unmodified nickel (111), ordered monolayer of the thiol C4H10S (R-SH → RS* + ½ H2, R = butyl) by rev-vdW-DF2 (remark: this kind of calculation missed its lab check) -> grafting density giving the lowest per-molecule energy (of 3.85, 4.81 and 5.5) 4.81 molecules/nm²